{"compound": "Cl/Si0.5Ge0.5(100)-(2×1) at a coverage of one Cl on each dimer atom", "system": "etch step (*Ge)(*Si)(*SiCl)GeCl + H(g) → (*Ge)(*Si)GeHCl + *SiCl• (H• breaking the Ge-Si dimer bond, from the Ge side), at a site with one Ge that starts bonded to Cl at 2.16, Si at 2.41, Si at 2.47 and Ge at 2.44 Å, whose 2.47 Å bond breaks, 1.22 nm² cell", "method": "HSE06-D3(BJ)//r²SCAN+rVV10", "remark": "its k-points omit Γ, so the gap may be too wide; one random arrangement of the alloy", "calculated gap of the thin slab with its surface states (before the step) [eV]": 1.89, "highest occupied level of the slab (before the step, relative to vacuum) [eV]": -6.56, "lowest unoccupied level of the slab (before the step, relative to vacuum) [eV]": -4.67, "calculated gap of the thin slab with its surface states (with the products adsorbed) [eV]": 1.37}
{"compound": "α-cristobalite SiO2(101) with 4.9 NH2 per nm²", "system": "etch step (*O)SiF3 + HF(g) + HF(g) → *OH + HF(g) + SiF4(g) (HF breaking the last Si-O back bond, with a second HF as the proton's relay; once the site has reacted with 2 HF), 1.63 nm² cell", "method": "HSE06-D3(BJ)//r²SCAN+rVV10", "remark": "the surface is metastable, as it has a lower form", "calculated gap of the thin slab with its surface states (before the step) [eV]": 6.13, "highest occupied level of the slab (before the step, relative to vacuum) [eV]": -6.97, "lowest unoccupied level of the slab (before the step, relative to vacuum) [eV]": -0.83, "calculated gap of the thin slab with its surface states (after the step, with any gaseous product gone) [eV]": 5.79, "highest occupied level of the slab (after the step, with any gaseous product gone, relative to vacuum) [eV]": -6.48, "lowest unoccupied level of the slab (after the step, with any gaseous product gone, relative to vacuum) [eV]": -0.69}